First-principles data

Ba3Tl2O5Se (P4/mmm) by PBEsol -> Voigt–Reuss–Hill shear modulus 21.35 GPa, isotropic Young's modulus in the Voigt–Reuss–Hill (VRH) scheme 57.59 GPa, C11 118.5 GPa, C12 82.89 GPa, C13 39.43 GPa, C33 65.33 GPa
SrNbSbO6 (P312) by PBEsol -> Voigt–Reuss–Hill shear modulus 41.50 GPa, isotropic Young's modulus in the Voigt–Reuss–Hill (VRH) scheme 108.6 GPa, highest Γ-point phonon frequency of the simulation cell 698.3 cm-1, polycrystalline Poisson's ratio ν (Hill average) 0.309, longitudinal wave speed c_L in a polycrystal 5.433 km s⁻¹, transverse sound velocity v_t of the polycrystalline aggregate 2.859 km s⁻¹
NaCl-type cesium bromide by PET-OMAD-S (machine-learned potential) -> Voigt–Reuss–Hill shear modulus 5.51 GPa, isotropic Young's modulus in the Voigt–Reuss–Hill (VRH) scheme 14.35 GPa, total energy with respect to the CsCl structure type -6.53 meV atom⁻¹, polycrystalline Poisson's ratio ν (Hill average) 0.302, longitudinal wave speed c_L in a polycrystal 2.259 km s⁻¹, transverse sound velocity v_t of the polycrystalline aggregate 1.204 km s⁻¹ [observed: CsBr (CsCl structure, Pm-3m): Poisson's ratio = 0.266 (polycrystal, 298 K, Voigt-Reuss-Hill average of single-crystal constants, from single-crystal elastic constants), longitudinal speed of sound = 2.464 km/s (polycrystal, derived from elastic constants and density, VRH average); CsBr (CsCl type, Pm-3m): shear modulus = 8.9 GPa (single crystal, 286 K, Hill average of single-crystal constants, ultrasonic pulse), transverse speed of sound = 1.413 km/s (single crystal, 286 K, Hill average of single-crystal constants, ultrasonic pulse); CsBr (Pm-3m): Young's modulus = 22 GPa]
Hf5TiS6 (P-62m) by PET-OMAD-S (machine-learned potential) -> Voigt–Reuss–Hill shear modulus 103.6 GPa, isotropic Young's modulus in the Voigt–Reuss–Hill (VRH) scheme 253.8 GPa, highest Γ-point phonon frequency of the simulation cell 368.1 cm-1, mixing enthalpy with respect to P-6m2 TiS and P-6m2 HfS 11.03 meV atom⁻¹, polycrystalline Poisson's ratio ν (Hill average) 0.225, longitudinal wave speed c_L in a polycrystal 5.510 km s⁻¹
ZrVRu2 (Fm-3m) by MACE-MPA-0 (machine-learned potential) -> Voigt–Reuss–Hill shear modulus 43.41 GPa, isotropic Young's modulus in the Voigt–Reuss–Hill (VRH) scheme 120.1 GPa, C11 251.1 GPa, C12 131.3 GPa, C44 34.93 GPa, polycrystalline Poisson's ratio ν (Hill average) 0.383
Ag2AsPN4 (I-4) by PBEsol -> Voigt–Reuss–Hill shear modulus 60.77 GPa, isotropic Young's modulus in the Voigt–Reuss–Hill (VRH) scheme 163.0 GPa, highest Γ-point phonon frequency of the simulation cell 939.8 cm-1, mixing enthalpy with respect to I-42d AgPN2 and I-42d AgAsN2 4.545 meV atom⁻¹, polycrystalline Poisson's ratio ν (Hill average) 0.341, longitudinal wave speed c_L in a polycrystal 6.137 km s⁻¹
GeSi11 (P3m1) by PET-MAD-S 1.6 (machine-learned potential) -> Voigt–Reuss–Hill shear modulus 54.85 GPa, isotropic Young's modulus in the Voigt–Reuss–Hill (VRH) scheme 135.7 GPa, C11 164.6 GPa, C12 53.71 GPa, C13 36.17 GPa, C33 194.3 GPa
Al6PSb5 (Pmm2) by PET-OMat-S (machine-learned potential) -> Voigt–Reuss–Hill shear modulus 30.06 GPa, isotropic Young's modulus in the Voigt–Reuss–Hill (VRH) scheme 75.63 GPa, polycrystalline Poisson's ratio ν (Hill average) 0.258, empirical Vickers hardness estimate 4.539 GPa, longitudinal wave speed c_L in a polycrystal 4.860 km s⁻¹, transverse sound velocity v_t of the polycrystalline aggregate 2.775 km s⁻¹
Rb2CaCd2Te4 (C2/m) by MACE-MPA-0 (machine-learned potential) -> Voigt–Reuss–Hill shear modulus 9.70 GPa, isotropic Young's modulus in the Voigt–Reuss–Hill (VRH) scheme 24.31 GPa, polycrystalline Poisson's ratio ν (Hill average) 0.254, longitudinal wave speed c_L in a polycrystal 2.531 km s⁻¹, transverse sound velocity v_t of the polycrystalline aggregate 1.454 km s⁻¹, Debye temperature from elastic wave velocities 142.9 K
TiTa3V2N6 (R32) by PET-OMat-S (machine-learned potential) -> Voigt–Reuss–Hill shear modulus 151.9 GPa, isotropic Young's modulus in the Voigt–Reuss–Hill (VRH) scheme 394.6 GPa, C11 548.1 GPa, C12 213.3 GPa, C13 204.0 GPa, C33 603.3 GPa
La4Ni4As2SbP (Imm2) by MACE-MPA-0 (machine-learned potential) -> Voigt–Reuss–Hill shear modulus 41.07 GPa, isotropic Young's modulus in the Voigt–Reuss–Hill (VRH) scheme 106.7 GPa, highest Γ-point phonon frequency of the simulation cell 316.5 cm-1, polycrystalline Poisson's ratio ν (Hill average) 0.299, longitudinal wave speed c_L in a polycrystal 4.473 km s⁻¹, transverse sound velocity v_t of the polycrystalline aggregate 2.394 km s⁻¹
Sc2AsS (P6_3/mmc) by PET-OMat-S (machine-learned potential) -> Voigt–Reuss–Hill shear modulus 53.95 GPa, isotropic Young's modulus in the Voigt–Reuss–Hill (VRH) scheme 134.9 GPa, C11 146.5 GPa, C12 52.80 GPa, C13 61.68 GPa, C33 168.8 GPa
La2Ag2O5 (C2/m) by SevenNet-l3i5 (machine-learned potential) -> Voigt–Reuss–Hill shear modulus 31.82 GPa, isotropic Young's modulus in the Voigt–Reuss–Hill (VRH) scheme 85.47 GPa, polycrystalline Poisson's ratio ν (Hill average) 0.343, longitudinal wave speed c_L in a polycrystal 4.448 km s⁻¹, transverse sound velocity v_t of the polycrystalline aggregate 2.174 km s⁻¹, Debye temperature from elastic wave velocities 290.2 K
Rb2CaZnF6 (Fm-3m) by PET-MAD-S 1.6 (machine-learned potential) -> Voigt–Reuss–Hill shear modulus 31.79 GPa, isotropic Young's modulus in the Voigt–Reuss–Hill (VRH) scheme 82.12 GPa, C11 119.2 GPa, C12 38.84 GPa, C44 27.17 GPa, polycrystalline Poisson's ratio ν (Hill average) 0.291
BeCdZn4S2TeSe3 (P1) by MACE-MPA-0+D3(BJ) (machine-learned potential) -> Voigt–Reuss–Hill shear modulus 25.12 GPa, isotropic Young's modulus in the Voigt–Reuss–Hill (VRH) scheme 66.53 GPa, highest Γ-point phonon frequency of the simulation cell 476.9 cm-1, mixing enthalpy with respect to C2 Be2Zn4S2TeSe3 and C2 Cd2Zn4S2TeSe3 -6.447 meV atom⁻¹, polycrystalline Poisson's ratio ν (Hill average) 0.324, longitudinal wave speed c_L in a polycrystal 4.376 km s⁻¹
Mn3HgS2Te2 (P3m1) by PET-OMat-S (machine-learned potential) (remark: not the ground state) -> Voigt–Reuss–Hill shear modulus 11.89 GPa, isotropic Young's modulus in the Voigt–Reuss–Hill (VRH) scheme 32.48 GPa, C11 55.06 GPa, C12 30.30 GPa, C13 31.98 GPa, C33 65.61 GPa
ordered AgI0.75Cl0.25 (Pm-3m) by GFN1-xTB (tight binding) -> Voigt–Reuss–Hill shear modulus 14.69 GPa, isotropic Young's modulus in the Voigt–Reuss–Hill (VRH) scheme 40.48 GPa, highest Γ-point phonon frequency of the simulation cell 127.2 cm-1, polycrystalline Poisson's ratio ν (Hill average) 0.378, longitudinal wave speed c_L in a polycrystal 3.414 km s⁻¹, transverse sound velocity v_t of the polycrystalline aggregate 1.514 km s⁻¹
potassium metagallate (I-42d) by PET-OMAD-S (machine-learned potential) -> Voigt–Reuss–Hill shear modulus 26.94 GPa, isotropic Young's modulus in the Voigt–Reuss–Hill (VRH) scheme 70.87 GPa, C11 143.3 GPa, C12 41.04 GPa, C13 52.15 GPa, C33 58.33 GPa
Ni2PdSn (P4/mmm) by PET-OMAD-S (machine-learned potential) -> Voigt–Reuss–Hill shear modulus 71.77 GPa, isotropic Young's modulus in the Voigt–Reuss–Hill (VRH) scheme 188.8 GPa, highest Γ-point phonon frequency of the simulation cell 255.8 cm-1, polycrystalline Poisson's ratio ν (Hill average) 0.316, longitudinal wave speed c_L in a polycrystal 5.040 km s⁻¹, transverse sound velocity v_t of the polycrystalline aggregate 2.616 km s⁻¹
Au2CdSiTe4 (I-42m) by PBEsol -> Voigt–Reuss–Hill shear modulus 16.26 GPa, isotropic Young's modulus in the Voigt–Reuss–Hill (VRH) scheme 44.39 GPa, C11 69.04 GPa, C12 48.29 GPa, C13 48.22 GPa, C33 64.38 GPa
Ti6SiSn2 (P-62m) by PET-MAD-S 1.6 (machine-learned potential) -> Voigt–Reuss–Hill shear modulus 46.25 GPa, isotropic Young's modulus in the Voigt–Reuss–Hill (VRH) scheme 121.7 GPa, C11 183.3 GPa, C12 76.25 GPa, C13 96.40 GPa, C33 113.0 GPa
In2PbI5Cl (P1) by r2SCAN -> Voigt–Reuss–Hill shear modulus 3.79 GPa, isotropic Young's modulus in the Voigt–Reuss–Hill (VRH) scheme 10.12 GPa, highest Γ-point phonon frequency of the simulation cell 207.8 cm-1, mixing enthalpy with respect to R3 In2PbI6 and R3 In2PbCl6 13.81 meV atom⁻¹, polycrystalline Poisson's ratio ν (Hill average) 0.337, longitudinal wave speed c_L in a polycrystal 1.760 km s⁻¹
Ca2SiSe5 (Cm) by PBEsol -> Voigt–Reuss–Hill shear modulus 10.62 GPa, isotropic Young's modulus in the Voigt–Reuss–Hill (VRH) scheme 28.98 GPa, polycrystalline Poisson's ratio ν (Hill average) 0.365, longitudinal wave speed c_L in a polycrystal 3.491 km s⁻¹, transverse sound velocity v_t of the polycrystalline aggregate 1.609 km s⁻¹
YbPdLi4 (F-43m) by PBEsol -> Voigt–Reuss–Hill shear modulus 5.32 GPa, isotropic Young's modulus in the Voigt–Reuss–Hill (VRH) scheme 15.11 GPa, C11 36.76 GPa, C12 29.13 GPa, C44 6.64 GPa, polycrystalline Poisson's ratio ν (Hill average) 0.420
InB4NP4 (R3m) by GFN1-xTB (tight binding) -> Voigt–Reuss–Hill shear modulus 84.72 GPa, isotropic Young's modulus in the Voigt–Reuss–Hill (VRH) scheme 211.0 GPa, C11 277.4 GPa, C12 76.51 GPa, C13 62.59 GPa, C33 282.9 GPa
chromium diarsenide (P6_3/mmc) by PBEsol -> Voigt–Reuss–Hill shear modulus 47.85 GPa, isotropic Young's modulus in the Voigt–Reuss–Hill (VRH) scheme 125.4 GPa, C11 137.1 GPa, C12 86.01 GPa, C13 68.59 GPa, C33 320.9 GPa
RuCu3 (Pm-3m) by SevenNet-0 (machine-learned potential) -> Voigt–Reuss–Hill shear modulus 50.13 GPa, isotropic Young's modulus in the Voigt–Reuss–Hill (VRH) scheme 137.4 GPa, C11 214.1 GPa, C12 158.1 GPa, C44 73.99 GPa, polycrystalline Poisson's ratio ν (Hill average) 0.370
Ba2HfPdO6 (Fm-3m) by r2SCAN -> Voigt–Reuss–Hill shear modulus 103.9 GPa, isotropic Young's modulus in the Voigt–Reuss–Hill (VRH) scheme 258.9 GPa, C11 336.5 GPa, C12 86.39 GPa, C44 91.80 GPa
Na2SnTeO6 (R3) by PBEsol -> Voigt–Reuss–Hill shear modulus 35.14 GPa, isotropic Young's modulus in the Voigt–Reuss–Hill (VRH) scheme 90.94 GPa, C11 193.9 GPa, C12 89.67 GPa, C13 24.77 GPa
Ba2BiSbO5 (P2_1) by PBEsol -> Voigt–Reuss–Hill shear modulus 26.58 GPa, isotropic Young's modulus in the Voigt–Reuss–Hill (VRH) scheme 68.61 GPa, highest Γ-point phonon frequency of the simulation cell 628.5 cm-1, mixing enthalpy with respect to P21/c Ba2Bi2O5 and P21/c Ba2Sb2O5 -7.367 meV atom⁻¹, polycrystalline Poisson's ratio ν (Hill average) 0.291, longitudinal wave speed c_L in a polycrystal 3.561 km s⁻¹
CuAl3Ga2O8 (Imm2) by PBEsol -> Voigt–Reuss–Hill shear modulus 78.77 GPa, isotropic Young's modulus in the Voigt–Reuss–Hill (VRH) scheme 208.1 GPa, highest Γ-point phonon frequency of the simulation cell 743.8 cm-1, mixing enthalpy with respect to F-43m CuGa5O8 and F-43m CuAl5O8 26.11 meV atom⁻¹, polycrystalline Poisson's ratio ν (Hill average) 0.321, longitudinal wave speed c_L in a polycrystal 7.691 km s⁻¹
YAgSSe (R-3m) by MACE-MPA-0 (machine-learned potential) -> Voigt–Reuss–Hill shear modulus 16.46 GPa, isotropic Young's modulus in the Voigt–Reuss–Hill (VRH) scheme 45.03 GPa, C11 79.09 GPa, C12 56.69 GPa, C13 40.35 GPa, C33 79.99 GPa